Calculated properties

| Compound | Space group | Case | Theory | Electron affinity [eV] |
|---|---|---|---|---|
| Na$_{2}$PdSe$_{2}$ | Cmc2$_{1}$, no. 36 | (100)-oriented surface, 7.4 Å thick film | GGA-PBEsol | 3.38 |
| Ca$_{5}$ZnO$_{6}$ | C2/m, no. 12 | (010)-oriented surface, 10.0 Å thick film | GGA-PBEsol | 1.37 |
| ordered InAs$_{0.8}$Sb$_{0.2}$ | Imm2, no. 44 | (100)-oriented surface, 6.6 Å thick film | HISS+SOC | 4.34 |
| titanium monosulfide | I4$_{1}$md, no. 109 | (100)-oriented surface, 11.2 Å thick film | WC | 4.01 |
| Li$_{2}$EuGeS$_{4}$ | I-42m, no. 121 | (100)-oriented surface, 9.7 Å thick film | r²SCAN | 4.03 |
| NaBC | P63/mmc | (11-20) surface, 5.6 Å film | HLE17 | 2.00 |
| ordered RbCl$_{0.2}$I$_{0.8}$ | Immm, no. 71 | (010)-oriented surface, 10.8 Å thick film | GGA-PBEsol | 1.66 |
| elpasolite Rb$_{2}$NaNiF$_{6}$ | - | (110)-oriented surface, 5.9 Å thick film | HSE | 4.50 |
| MgBeZnTe$_{3}$ | P3m1, no. 156 | (11-20)-oriented surface, 8.5 Å thick film | r²SCAN | 3.03 |
| ordered Cd$_{0.5}$Zn$_{0.5}$S | Pmn2$_{1}$, no. 31 | (100)-oriented surface, 5.9 Å thick film | vdW-DF-C09 | 3.73 |
| KLi$_{2}$Sb | Pmmn, no. 59 | (100)-oriented surface, 14.2 Å thick film | r²SCAN | 2.43 |
| AgBiSF$_{2}$ | Cmcm, no. 63 | (100)-oriented surface, 7.6 Å thick film | SG4 | 3.19 |